Si(110), with one H on each top Si atom, then modified (added H: 4.8 per nm²), recoil ejection of SiH3 from the surface, kick along the outward normal to the group SiH3 as a whole, which has 1 Si-Si bond to the surface and whose Si lies 0.97 Å below the highest atom, 1.25 nm² cell at 0 K, one trajectory after a recoil of 4.104 eV | r2SCAN molecular dynamics | potential energy change ΔV at 11.73 fs along the trajectory: 0.68 eV | potential energy change ΔV at 21.92 fs along the trajectory: 1.37 eV | potential energy change ΔV at 37.24 fs along the trajectory: 2.16 eV | potential energy change ΔV at 55.31 fs along the trajectory: 2.89 eV | potential energy change ΔV at 79.51 fs along the trajectory: 3.33 eV